Computed values

With r2SCAN+rVV10, we obtain for the reaction O-AlCl2* + N2H4 → O-AlCl(NHNH2)* + HCl (co-reactant's ligand exchange; following O-H* + AlCl3 → O-AlCl2* + HCl; the grafted Al is bonded to one O and one OH of the surface) on α-cristobalite SiO2(101) with 4.9 single silanols per nm² (1.63 nm² cell) (remark: the saddle covers only part of the step) a H-Cl distance at the transition state (a bond that the reaction forms) of 1.66 Å, a Al-N distance at the transition state (a bond that the reaction forms) of 1.90 Å, a N-H distance at the transition state (a bond that the reaction breaks) of 1.18 Å and a Al-Cl distance at the transition state (a bond that the reaction breaks) of 3.39 Å.